w-AlN, C–Li complex (C$_{N}$–Li$_{Al}$), charge -2, spin 1/2, about C3v symmetry, nucleus: Al with 4 N at 1.83 to 1.91 Å, 4.88 Å from the atom with the most spin, mean of 3 alike
functional: DD-PBE0 on HSE06 geometries
aluminum-27 nuclear quadrupole coupling eQV_zz/h: -5.75 MHz
net unpaired spin inside the atomic Voronoi polyhedron: 0.002 electrons

α-Al$_2$O$_3$ (space group #167), Hf–Si complex (Hf$_{Al}$–Si$_{Al}$), charge -1, spin 1/2, about C3 symmetry, nucleus: Al with 6 O at 1.84 to 1.99 Å, 3.23 Å from the atom with the most spin, mean of 3 alike
functional: DFT-HSE06
remark: this charge is never the stable one
aluminum-27 nuclear quadrupole coupling eQV_zz/h: -3.41 MHz
EFG asymmetry (V$_{xx}$ − V$_{yy}$)/V$_{zz}$: 0.61
net unpaired spin inside the atomic Voronoi polyhedron: -0.001 electrons
net p-electron spin within the atom's projector augmented-wave sphere: -0.001 electrons